Simulation summary

DD-PBE0 on HSE06 geometries run on diamond cubic Si [Fd-3m], Sb on Si's site next to Zn on Si's site, charge 0, spin 1/2, about Cs symmetry, nucleus: Si with 3 Si at 2.33 to 2.36 Å and 1 Zn at 2.40 Å, with the most spin, mean of 2 alike (remark: probably depends on the cell's size) finished: ∫(ρ↑ − ρ↓) dV over the atom's Voronoi cell = 0.134 electrons